- AlN(10-10), with one OH on each top Al and one H on each top N, reaction O-H* + AlMe3 → O-AlMe2* + CH4 (first ligand exchange), 0.93 nm² cell: HSE06-D3(BJ)//r2SCAN+rVV10 lowest unoccupied orbital energy of the slab on the vacuum scale after the step, once any gaseous product has left -2.18 eV
- α-cristobalite SiO2(101) with a single-silanol surface concentration of 4.9 × 10¹⁴ cm⁻², reaction O-H* + BF3 → O-BF2* + HF (first ligand exchange), 1.63 nm² cell: HSE06-D3(BJ)//r2SCAN+rVV10 lowest unoccupied orbital energy of the slab on the vacuum scale after the step, once any gaseous product has left -1.49 eV
- otherwise passivated Si(001)-(2×1):Cl surface, reaction F* + H* → HF(g) (recombinative desorption) at the two atoms of one dimer (Ge-F and Ge-H), 2.36 nm² cell: r2SCAN+rVV10 (remark: its k-points omit Γ, so the gap may be too wide) lowest unoccupied orbital energy of the slab on the vacuum scale after the step, once any gaseous product has left -4.98 eV
- pristine In0.5Ga0.5As(110), etch step *Ga + *AsH2 + HBr(g) → *Ga-Br + AsH3(g) (HBr turning AsH2 into AsH3, with its Br going to Ga; once the site has reacted with 2 HBr), 1.46 nm² cell: HSE06-D3(BJ)//r2SCAN+rVV10 (remark: its k-points omit Γ, so the gap may be too wide; the alloy is an ordered stand-in) bottom of the slab's unoccupied states relative to vacuum at the end of the step, with any evolved gas removed -4.32 eV